Calculations on the reaction Si-O + HF → Si-F + H-O of one molecule with one Si-O bond in amorphous SiO2 (at one 1.63 Å bond picked as typical, with the attacked Si bonded to 4 O, and the leaving O to 2 Si at an angle of 128° to the bond) with r2SCAN on r2SCAN+rVV10 geometries (remark: barely checked against measurements; a learned potential made the glass; probably about 0.2 eV too low, to judge by coupled cluster on molecules) yield an energy of the activated complex relative to the free gas and the bare glass of 0.96 eV and a barrier to reaction from the molecule's energetically most favourable state beside the bond of 1.28 eV.